With r²SCAN, we obtain for V2CrAl in F-43m, no. 216 a formation energy of -0.2 eV per atom.